Computed values

When IrVO3 (Pm, no. 6) is calculated with r²SCAN+U, the ΔEf is -1.72 eV/atom.

We ran r2SCAN on CaNb2S6 (P-62m, no. 189) and found that its ΔEf is -1.17 eV/atom.

When HfTaMoSe6 (P-1, no. 2) is calculated with r²SCAN+rVV10, the ΔEf is -1.02 eV/atom.

We ran r2SCAN on Nd2CuAlO6 (P2_1/c, no. 14) and found that its ΔEf is -2.85 eV/atom.

When Na3Ru3Mo5O24 (P1, no. 1) is calculated with r²SCAN+U, the ΔEf is -1.69 eV/atom.

When LaNi2NO5 (C2/m, no. 12) is calculated with r²SCAN+U, the ΔEf is -1.66 eV/atom.

We ran r2SCAN on LaMoN3 (Pnma, no. 62) (no spin) and found that its ΔEf is -0.91 eV/atom.

When K2ReCl2F4 (Cmc2_1, no. 36) is calculated with r2SCAN, the ΔEf is -2.35 eV/atom.

When NbMoAs2 (P2_1/m, no. 11) is calculated with r2SCAN, the ΔEf is -0.49 eV/atom.

When W4Al (R-3m, no. 166) is calculated with r2SCAN, the ΔEf is -0.01 eV/atom.

When LiV2O3 (C2/m, no. 12) is calculated with r²SCAN+U, the ΔEf is -2.38 eV/atom.

We ran r2SCAN on Pt3Cr3Te4 (Cmmm, no. 65) and found that its ΔEf is 0.09 eV/atom.

We ran r2SCAN on Cu2ZrO3 (P-1) and found that its ΔEf is -2.03 eV/atom.

We ran r2SCAN on Lu4V4GeSi3 (Amm2) and found that its ΔEf is -0.59 eV/atom.

When La3MoO6 (C2, no. 5) is calculated with r2SCAN, the ΔEf is -3.22 eV/atom.

When Ge2O (Immm, no. 71) is calculated with r²SCAN+U, the ΔEf is -0.68 eV/atom.

We ran r²SCAN+rVV10 on CrPoI (C2/m) and found that its ΔEf is -0.42 eV/atom.

We ran r2SCAN on Sr3P2 (Pnma) and found that its ΔEf is -1.27 eV/atom. In the lab, Sr3P2 (phase not stated) shows a formation enthalpy of -152 kcal/mol, or -1.32 eV/atom (298 K).

We ran r2SCAN on ZrMo2O5 (P-1, no. 2) and found that its ΔEf is -2.51 eV/atom.

When La4MgTi3O12 (P-1, no. 2) is calculated with r²SCAN+U, the ΔEf is -3.59 eV/atom.

We ran revTPSS on ScNbFe2CoSi (Cmc2_1, no. 36) and found that its ΔEf is -0.49 eV/atom.

We ran r²SCAN+rVV10 on ReBr2Cl2 (Fdd2, no. 43) and found that its ΔEf is -0.60 eV/atom.

When Ti3NbP5 (P3m1, no. 156) is calculated with r²SCAN+rVV10, the ΔEf is -1.07 eV/atom.

When LiV2O4 (Fd-3m, no. 227) is calculated with r2SCAN, the ΔEf is -2.61 eV/atom.